According to r2SCAN+U, MnIn(BF4)2 (P-3m1) (remark: has imaginary modes; without LO-TO splitting) has a top optical phonon of 1136 cm⁻¹.
At the r2SCAN+rVV10 level, ordered Sr3SbAs0.5P0.5 (P21/c) (remark: without LO-TO splitting) shows a top optical phonon of 260 cm⁻¹.
According to DFT-r2SCAN, Ca2WN3 (P-1) (remark: without LO-TO splitting) has a top optical phonon of 930 cm⁻¹.
At the r2SCAN+rVV10 level, ordered Hg0.5Zn0.5Te (Pmc21) (remark: without LO-TO splitting) shows a top optical phonon of 181 cm⁻¹.